Calculated properties

[rev-vdW-DF2] LaIrZn (space group P-6m2), +2.4% uniaxial strain along [1-100]: softest optical mode frequency at q = 0 (negative if unstable) = 66.16 1/cm
[DFT (PBEsol)] tetragonal H2HfSe (space group I4mm, #107): heat of formation = -0.78 eV per atom
[r2SCAN+D3(BJ)-ATM] tetragonal zinc orthogermanate (space group I-42m, #121): calculated minimum direct energy gap = 2.715 eV [experimental value: Zn2GeO4 (R-3): band gap = 4.68 eV]
[PET-OMAD-S (machine-learned potential)] trigonal Cd3Mg3S5Se (space group P3m1, #156): volume = 24.2 Å^3/atom